Computed values

## RbMnZnAs2 (space group I-4m2)
the study of a magnetic slab (r2SCAN) results
theoretical surface energy gap for the insulating spin direction: 1.53 eV

## cubic CoSeS (space group P213)
the study of a magnetic slab (r2SCAN) results
theoretical surface energy gap for the insulating spin direction: 1.37 eV